First-principles data

PBE0-D3(BJ)//ωB97X-D3(BJ) gives the gas-phase dissociation InMeF2 → InMeF + F (remark: not checked against measurements) a BDE at 0 K of 4.61 eV. r²SCAN+rVV10//rev-vdW-DF2 gives the reaction Ru(C6H6)(tmm)* + O* → Ru(cyclo[CCHCHCHCHCH])(tmm)* + OH* on Ru(0001) (tmm: trimethylenemethane) (remark: the same calculation in rev-vdW-DF2 missed its lab check) an activation barrier with respect to the separately adsorbed reactants of 1.64 eV. r²SCAN-D4//ωB97X-D3(BJ) gives the gas-phase dissociative ionization e⁻ + GaMe2(OSiMe3) → GaMe(OSiMe3) + CH3⁺ + 2 e⁻ (remark: not checked against measurements) a reaction threshold energy from thermochemistry at 0 K of 13.06 eV. rev-vdW-DF2 gives the band of the antisymmetric Si-Cl stretch of Cl bonded to Si (one mode per cell) at the reacting site after the step SiH2Cl2(g) → SiHCl2* + H* (at the two atoms of one dimer (bare Si and bare C)) on bare Si(001)-2×1 (2.4 nm² supercell) (remark: the product may have lower forms) a harm. freq. of 533 cm-1. transition-state theory on r²SCAN+rVV10 gives the reaction [C4H9O3P]H* + HfCl4 → [C4H9O3P]HfCl3* + HCl at a full inhibitor layer of butylphosphonic acid (bound by BuPO3H2 + OH* → PC4H10O3* + H2O; 0.7 per nm²) on methylated amorphous SiO2 (a model of SiOCH), with 2.8 Si-CH3 and 1.4 OH per nm² (1.45 nm² cell, gas at 10 Pa) (remark: not checked against measurements; no saddle was found; one patch of a glass that a learned potential made; the products lie above the transition state; the slab may have a lower form; with estimated vibrations) a log10 of the reactive uptake coefficient at 250 °C of 0.0. PBE0-D3(BJ)//ωB97X-D3(BJ) predicts that the gas-phase ion-pair dissociation e⁻ + GeCl3Br → GeCl3⁺ + Br⁻ + e⁻ (remark: not checked against measurements) has a reaction threshold energy from thermochemistry at 0 K of 8.42 eV. r2SCAN predicts that oxygen vacancy in amorphous indium–gallium–zinc oxide (In:Ga:Zn atomic ratio 1:2:1) (mean across sites) (remark: a learned potential made the glass; not checked against measurements) has a lowest vacancy hopping barrier for a single hop in the +2 charge state of 0.57 eV. HSE06 gives a manganese dopant on a carbon site in zinc-blende SiC (remark: this method missed its lab check on levels) a zero-phonon line (ZPL) for hole capture at q = +1 of 1.55 eV, a relaxation energy E_rel (hole capture, initial charge +1) of 0.70 eV, a mean phonon energy of the q → q + 1 hole-capture transition with q = +1 of 51 meV, a lower-bound estimate of the Huang–Rhys parameter S for hole trapping in charge state +1 of 13.6, a classical barrier for nonradiative hole capture in charge state +1 of 0.26 eV and a photoluminescence peak energy for radiative recombination of a valence-band hole with the defect in charge state +1 of 0.85 eV. rev-vdW-DF2 predicts that loss of one H atom from adsorbed CH3CH2CHC to the surface, forming CH3CHCHC* and H*, on Si-terminated NbSi2(10-12) (remark: this method missed its lab check) has an activation energy from the adsorbed reactant of 1.02 eV. HISS gives a Si dangling bond (backed by three Si, a model of the Pb1 centre) near the interface of Si(001) surface covered with Si4O5N2 (1.0 Å into the Si from interface 2, total charge -1, reaction: Si-H + H in a bond of the channel → bare Si + H2) (remark: one path at one site in one model; the bonds that change differ from those named; the same calculation in HSE06 missed its lab check) an energy of the initial state relative to the neutral dangling bond alone, H2 in the gas and an electron at the conduction edge of Si of -0.56 eV, an energy of the transition state relative to the neutral dangling bond alone, H2 in the gas and an electron at the conduction edge of Si of 1.12 eV and an energy of the final state relative to the neutral dangling bond alone, H2 in the gas and an electron at the conduction edge of Si of 0.48 eV. ωB97M-V//ωB97X-D3(BJ) gives gaseous InPh (name: phenylindium) (remark: not checked against measurements) an adiabatic IP of 7.35 eV. r²SCAN with semicore states predicts that an O atom (bonded to 3 In and 1 Ga at 1.87 to 2.61 Å) in amorphous InGaO_x (In/Ga = 1/1) (quenched, defect-free, sample ID 3) (remark: such values missed their lab check; a learned potential made the glass) has a ¹⁷O quadrupole coupling C_Q (eQV_zz/h) of 3.53 MHz. r²SCAN+rVV10 gives the etch step *IrCl2 + *Cl → IrCl3(g) (the Ir is an adatom, and takes Cl from the terrace) on Ir(111) bearing 5.9 terrace Cl per nm² (surface unit cell of 1.02 nm²) (remark: not checked against measurements; the open-shell product is less sure) an overall energy barrier, desorption included (largest energy rise from any state to any later state) of 4.51 eV. r²SCAN+rVV10 gives polar orthorhombic (Pca21) Hf0.5Zr0.5O2 with Sc on 12.5% of the cation sites and Nb on 12.5% of the cation sites (stress-free, one quasi-random Hf12Zr12Sc4Nb4O64 cell, single domain, axis 1 the long one and 3 along the polarization as counted from fluorite) (remark: not checked against measurements) an elastic stiffness C11 of 359 GPa, an elastic stiffness C22 of 386 GPa, an elastic stiffness C33 of 377 GPa, an elastic stiffness C23 of 123 GPa, an elastic stiffness C13 of 99 GPa and an elastic stiffness C12 of 134 GPa. ωB97X-D3(BJ) gives gaseous SbH2⁺ (singlet, cation of: antimony dihydride) a harmonic vibrational wavenumber (mode 1 of 3, in increasing order) of 882 cm-1, a harmonic vibrational wavenumber (mode 2 of 3, in increasing order) of 2066 cm-1 and a harmonic vibrational wavenumber (mode 3 of 3, in increasing order) of 2071 cm-1. r²SCAN+rVV10 on r²SCAN geometries predicts that an extra Sr atom in hydrogenated amorphous silicon nitride (SiN:H) with 20% H (Fermi level at mid-gap) (remark: not checked against measurements; the glass is a bond-switching model; no lower charge was tried; the guest binds to a flaw of the glass in some cells) has an energetically favoured charge state of 0.00 e. rev-vdW-DF2 gives an ordered monolayer of the thiol C10H5F17S (R-SH → RS* + ½ H2, R = 1H,1H,2H,2H-perfluorodecyl) on bare Cu(100) (3.16 molecules per nm², 1 per cell) (remark: without the metal adatoms that real thiolates bind) a N_gauche in the tails of 0 per cell, an average number of bonds between adsorbate and surface, Nb of 4 per molecule and a mean S_ads–Cu_surf bond length of 2.37 Å. PBE0-D4//rev-vdW-DF2 predicts that solid Ga(MeCN)Cl3 (molecular crystal, space group P21/c) (remark: the same calculation in rev-vdW-DF2 missed its lab check on differences between like compounds; melting and decomposition are ignored; this method overstates metal-organics' vapor pressures, on average over tenfold) has a common logarithm of the equilibrium vapor pressure in Pa at 25 °C of -5.1, a common logarithm of the equilibrium vapor pressure in Pa at 125 °C of -0.1, a common logarithm of the equilibrium vapor pressure in Pa at 175 °C of 1.6, a common logarithm of the equilibrium vapor pressure in Pa at 225 °C of 2.9 and an equilibrium sublimation temperature at p = 1 Torr of 468 K. ωB97M-V//PBE0-D3(BJ) gives the gas-phase reaction ZnCl(OiPr) → ZnCl(OH) + propene (remark: not checked against measurements) a ΔH‡_298K for a single step of 249.4 kJ/mol, a one-step free-energy barrier, ΔG‡, at T = 298 K and p = 1 bar of 245 kJ/mol, a one-step free-energy barrier, ΔG‡, at T = 500 K and p = 1 bar of 242 kJ/mol and a one-step free-energy barrier, ΔG‡, at T = 700 K and p = 1 bar of 238 kJ/mol. ωB97M(2)//PBE0-D3(BJ) predicts that the gas-phase reaction TeBr2 → TeBr + Br (remark: spin-orbit coupling is treated only roughly) has a BDE at 298 K of 199.8 kJ/mol. HSE06 on r²SCAN geometries predicts that an O atom (bonded to 1 In, 1 Ga and 1 Zn at 1.80 to 2.07 Å) in amorphous InGaZnO4 (cooled at 270 K/ps) (defect-free, quenched sample 7) (remark: such values missed their lab check; a learned potential made the glass) has a ¹⁷O quadrupole coupling C_Q (eQV_zz/h) of 5.15 MHz. B2GP-PLYP-D3(BJ)//ωB97X-D3(BJ) gives the gas-phase dissociative ionization e⁻ + HfCpBr → HfBr⁺ + Cp + 2 e⁻ (remark: not checked against measurements; a ground state's spin is unsure) a reaction threshold energy from thermochemistry at 0 K of 11.68 eV. HSE06 gives an arsenic dopant on an oxygen site in corundum (Al2O3) (lowest-energy structure taken separately for each charge) (remark: not checked against measurements) a lowest principal elastic dipole moment at charge +1 and EF = Ev (positive sign: defect expands the lattice) of 21.3 eV, a P2 (principal elastic dipole components ordered P1 ≤ P2 ≤ P3, positive = expansive), q = +1, EF = E_VBM of 27.7 eV and a P1 in the +1 charge state for EF = Ev (elastic dipole principal values ordered P1 ≥ P2 ≥ P3, positive for dilatation of the crystal) of 44.9 eV. optB88-vdW//rev-vdW-DF2 predicts that the reaction RhF3* → RhF2* + F* on Rh(111) (remark: the same calculation in rev-vdW-DF2 missed its lab check; the saddle is mainly another motion than the bond's breaking) has an activation energy from the adsorbed reactant of 0.46 eV.